Calculated properties

According to GGA-PBEsol, the (11-20) CsBr3 surface in R-3m (9.6-Å-thick slab) has a computed band-gap energy of 1.78 eV.
According to r2SCAN+SOC, Hf substituting for Sc (8-fold site) in Sc5Ge3 in P63/mcm (1 in 20) has a density of states within about 0.4 eV of the Fermi energy of 0.599 states/eV per atom.
At the r²SCAN level, Hf2V2C3 in C2/m shows a density of states within about 0.4 eV of the Fermi energy of 0.393 states/eV per atom.
At the GGA-PBEsol level, the (010) PtPdIn surface in C2/m (4.1-Å-thick slab) shows a computed band-gap energy of 0.00 eV.
At the GGA-PBEsol level, Fe substituting for Mn in KMnF3 in Pnma (1 in 8) (remark: not the ground state; doubtful) shows a computed widest gap in the density of states around EF of 0.630 eV.
At the optB88-vdW level, BaPdIn in P-62m shows a density of states within about 0.2 eV of the Fermi energy of 0.621 states/eV per atom.
According to GGA-PBEsol, Bi substituting for Si (site 4 of 4) in Si7C5Ge2 in I-4m2 (14.3% Bi) (remark: doubtful) has a density of states within about 0.4 eV of the Fermi energy of 0.268 states/eV per atom.
According to r²SCAN, a Te_Cu^0 center (site 2 of 3) in Cu6NbWTe8 in P-4m2 (32-atom simulation cell) has a density of states within about 0.4 eV of the Fermi energy of 0.345 states/eV per atom.
At the EAM (force field) level, Mg4Pt2PdAg in R-3m shows a cell volume per atom of 18.1 Å^3/atom.
At the r2SCAN+rVV10 level, tin-site rhenium in chalcopyrite cadmium tin diphosphide (site fraction 1/10) shows a M_tot per cell of 1 Bohr magnetons and a maximum local spin moment of 0.442 Bohr magnetons.
According to GGA-PBEsol, a Cu_Co^0 center (11-fold site) in Co2PtCu4Al3 in P3m1 (30-atom simulation cell) has a density of states within about 0.4 eV of the Fermi energy of 0.703 states/eV per atom, a spin polarization around the Fermi energy of -20.31 %, a M_tot per cell of 2.111 Bohr magnetons and a maximum local spin moment of 0.895 Bohr magnetons.
At the PBEsol+U+SOC level, the (001) EuGa surface in C2/m (5.2-Å-thick slab) shows a density of states within about 0.2 eV of the Fermi energy of 0.810 states/eV per atom, a maximum local spin moment of 6.770 Bohr magnetons and a largest magnitude of the atomic orbital moment μL of 0.036 Bohr magnetons.
At the GGA-PBEsol level, La8AgCu2 in C2/m shows a minimum optical phonon frequency ω_min at the Γ point (imaginary modes negative) of 24.12 cm^-1.
According to r²SCAN, the (110) MgIrAgIn surface in F-43m (6.8-Å-thick slab) (remark: doubtful) has a density of states within about 0.2 eV of the Fermi energy of 0.459 states/eV per atom.
According to HSE06, TiMoCu in P4/nmm has a density of states within about 0.4 eV of the Fermi energy of 0.402 states/eV per atom.
According to vdW-DF, the (10-10) surface of Nb3V3Pt2 in R32 (10.1 Å film) has a work function of 3.65 eV.
At the r2SCANh level, an Ir_Ru center in B20 RuSi (site fraction 1/16) (remark: doubtful) shows a computed HOMO-LUMO gap of 0.000 eV.
According to LDA, a Vac_Te^0 center (site 3 of 3) in Pb6SeTe5 in Pmmm (24 atoms per supercell, pure elements as reference) (remark: doubtful: it includes the strain energy of another functional's geometry) has an energy of formation of 2.44 eV.
According to r²SCAN, an As_Ru center in B2 RuAl in Pm-3m (12.5% As doping) has a unit-cell parameter a of 3.007 angstrom, a ⟨dNN⟩ (dopant site, 8-fold coordination) of 2.709 angstrom and a change in cell volume per atom of 2.516 %.
According to HSE06, the (10-10) surface of TaMo2N3 in P-31m (12.9 Å film) has a density of states within about 0.2 eV of the Fermi energy of 0.337 states/eV per atom.
At the r²SCAN level, the (100) Ti6Ni2N surface in C2/m (15.1-Å-thick slab) shows a surface formation energy of 2.58 J/m².
Measurements on bulk CuSe2Cl (P21/c) find an optical gap of 1.6 eV (single crystal, 298 K, spectral reflectance). At the HISS+SOC level, a sheet of CuSe2Cl in P21/c (3 ML) shows a computed smallest direct gap of 2.050 eV and a harmonic average of the effective mass of holes over crystal directions of 1.372 m₀.
According to HSE06, the (100) TaNb6Mo2 surface in C2/m (14.6-Å-thick slab) has a computed band-gap energy of 0.00 eV.
At the r²SCAN level, a Sb_Mn^0 center (site 2 of 2) in Mn3Pd12Sb in P4/mmm (32 atoms per supercell, pure elements as reference) shows an energy of formation of -0.14 eV.